Computed values

compound, space group, case, functional, remark, result
RbK2TlCl4, "P2/m, #10", "Se_Cl defect (next to 3 K, 1 Rb and 2 Tl), substituted fraction x = 1/16", r2SCAN+rVV10, doubtful: it includes the strain energy of another functional's geometry, substitution energy 3.12 eV
InFeB2O6, "R-3, #148", "Hg_In defect, substituted fraction x = 1/7", DFT-HSE06, "not the ground state; doubtful: the run may have ended in a false, metastable or unconverged electronic or spin state", calculated widest band gap in the vicinity of the Fermi level 2.873 eV; calculated energy gap between occupied and unoccupied states 0.000 eV